Computed values

Compound	Symmetry	System	Functional	Remark	Result
InGa2As3	Cm	neutral Ga-on-In antisite, 30-atom cell, from the pure elements	LDA	-	E_form -0.20 eV
PdNbSi(001)	Pnma, No. 62	d_slab = 11.1 Å	PET-OMAD-S (machine-learned potential)	-	surface energy 2.34 J/m^2
zinc-blende AlN(110)	-	d_slab = 4.7 Å	PBE	-	surface energy 2.31 J/m^2
orthorhombic CoTe₂(010)	-	d_slab = 6.3 Å	PBE	-	surface energy 0.43 J/m^2
ordered Sn₀.₁₂₅Si₀.₈₇₅	P-4m2, No. 115	P on the Si site (P_Si) (site 3 of 4), 1 out of 28	PBE	doubtful	total magnetization of the cell 0.401 μB; max. atomic spin moment ms 0.016 μB
Ga6Al2AsP5Sb2	Pm	-	PBE	-	calculated bandgap 0.00 eV
TiZr₂Hf₃N₆(100)	C2/m, No. 12	d_slab = 9.5 Å	r2SCAN	doubtful: it includes the strain energy of another functional's geometry	surface energy 2.82 J/m^2
Al₉Sc₉SN₁₇	P31m, No. 157	-	PBEsol	-	calculated largest energy gap near the Fermi level 2.463 eV; calculated highest occupied to lowest unoccupied eigenvalue gap 0.000 eV